First-principles data

According to DFT (PBEsol), Ag_4 on β-Si3N4(10-10) (4.5 NH2 nm⁻² and 4.5 NH nm⁻²) (no reaction with the surface) (remark: the same calculation in r2SCAN+rVV10 missed its lab check) has an energy of the heaped or upright form relative to the flat-lying form of 0.30 eV.